First-principles data

Crystal; Case; Functional; Remark; Result
the aqueous cleavage of the Si-O bond of Si(OH)2F-OSiH3 (a cluster model of SiO2) by acid hydrolysis with H3O⁺; 4 further explicit waters, etchant at 1 mol/L, associative path; ωB97M-V/SMD//B3LYP-D4; "this method missed its lab check; the change with temperature is unreliable; probably too high, as the hydronium must stay beside the bond"; "Gibbs energy of activation at 80 °C taken as the largest increase from the reactants or any preceding minimum 84.0 kJ mol⁻¹; log10 of the reaction rate per bond in 1/s from the Eyring equation at 80 °C with 1 M etchant 0.4; Gibbs energy of activation at 160 °C taken as the largest increase from the reactants or any preceding minimum 102.4 kJ mol⁻¹; log10 of the reaction rate per bond in 1/s from the Eyring equation at 160 °C with 1 M etchant 0.6"
the aqueous cleavage of the Si-N bond of Si(NH2)2(OH)-NHSiH3 (a cluster model of silicon nitride) by HF2⁻; 3 further explicit waters, etchant at 1 mol/L, associative path; ωB97M-V/SMD//B3LYP-D4; "this method missed its lab check; the change with temperature is unreliable; probably overstates the barrier, as another protonated group would leave first; ωB97M-V's Si-N barriers are far below those from measured etch rates"; "Gibbs energy of activation at 80 °C taken as the largest increase from the reactants or any preceding minimum 83.1 kJ mol⁻¹; log10 of the reaction rate per bond in 1/s from the Eyring equation at 80 °C with 1 M etchant 0.6"
the aqueous cleavage of the Ge-Si bond of GeH3-SiH3 (a cluster model of SiGe) by HF; 3 further explicit waters, etchant at 1 mol/L, direct path with no adduct; ωB97M-V/SMD//B3LYP-D4; "this method missed its lab check; the change with temperature is unreliable; ωB97M-V's barriers for Ge and SiGe are far above those from measured etch rates"; "Gibbs energy of activation at 80 °C taken as the largest increase from the reactants or any preceding minimum 177.0 kJ mol⁻¹; log10 of the reaction rate per bond in 1/s from the Eyring equation at 80 °C with 1 M etchant -13.3"
aqueous SiF3-OSiF3 + HF2⁻ reaction (Si–O cleavage, SiO2 cluster model); 3 further explicit waters, etchant at 1 mol/L, associative path; ωB97M-V/SMD//B3LYP-D4; "this method missed its lab check; the change with temperature is unreliable; rough, as its top isn't a saddle; a lower path may exist"; "Gibbs energy of activation at 80 °C taken as the largest increase from the reactants or any preceding minimum 66.3 kJ mol⁻¹; log10 of the reaction rate per bond in 1/s from the Eyring equation at 80 °C with 1 M etchant 3.1"
HF-mediated In–O bond scission in the In2O3 model cluster In(OH)2(H2O)-OIn(OH)2(H2O) in water; 3 further explicit waters, etchant at 1 mol/L, a path on which the metal first binds the new group; ωB97M-V/SMD//B3LYP-D4; "this method missed its lab check; the change with temperature is unreliable; the metal has fewer neighbors than in many solids, so may react far more easily than its film; the metal may hold too few waters; ωB97M-V's barriers on metals are below measured ones; forms with a further bridge, which can be much lower, were left out"; "Gibbs energy of activation at 80 °C taken as the largest increase from the reactants or any preceding minimum 59.1 kJ mol⁻¹; log10 of the reaction rate per bond in 1/s from the Eyring equation at 80 °C with 1 M etchant 4.1"
OH⁻ attack with Si–N bond breaking at the Si(OH)2-NH site of a Si(OH)2NH(SiH2NH)2 ring cluster representing silicon nitride in aqueous medium; 3 further explicit waters, etchant at 1 mol/L, associative path; ωB97M-V/SMD//B3LYP-D4; "this method missed its lab check; the change with temperature is unreliable; ωB97M-V's Si-N barriers are far below those from measured etch rates"; "Gibbs energy of activation at 80 °C taken as the largest increase from the reactants or any preceding minimum 65.6 kJ mol⁻¹; log10 of the reaction rate per bond in 1/s from the Eyring equation at 80 °C with 1 M etchant 3.2"
SiF3-NHSiH3 + NH4⁺/HF2⁻ reaction in water (Si–N cleavage, silicon nitride cluster model); 3 further explicit waters, etchant at 1 mol/L, its parts already together, associative path; ωB97M-V/SMD//B3LYP-D4; "this method missed its lab check; the change with temperature is unreliable; rough, as its top isn't a saddle; ωB97M-V's Si-N barriers are far below those from measured etch rates"; "Gibbs energy of activation at 80 °C taken as the largest increase from the reactants or any preceding minimum 39.4 kJ mol⁻¹; log10 of the per-bond transition state theory rate in s⁻¹ at 80 °C with 1 M preformed etchant complex 7.0"
neutral Si–N hydrolysis of Si(NHSiH3)3-NH2 (Si3N4 cluster model) in water; 3 further explicit waters, in pure water, associative path; ωB97M-V/SMD//B3LYP-D4; "this method missed its lab check; the change with temperature is unreliable; ωB97M-V's Si-N barriers are far below those from measured etch rates"; "Gibbs energy of activation at 80 °C taken as the largest increase from the reactants or any preceding minimum 99.2 kJ mol⁻¹; log10(k_Eyring/s⁻¹) per bond at 80 °C in pure water -1.8; Gibbs energy of activation at 160 °C taken as the largest increase from the reactants or any preceding minimum 114.2 kJ mol⁻¹; log10(k_Eyring/s⁻¹) per bond at 160 °C in pure water -0.8"